When a neutral S-on-Sn antisite (next to 3 S) in Sn2SSe [R3m] (28-atom cell, from the pure elements) is calculated with r²SCAN+rVV10 (remark: doubtful: it includes the strain energy of another functional's geometry), the defect formation energy is 0.88 eV. We ran PBEsol on CsSnS₃(110) surface [P1̄] (14.4 Å film) and found that its VBM depth below vacuum is 5.26 eV.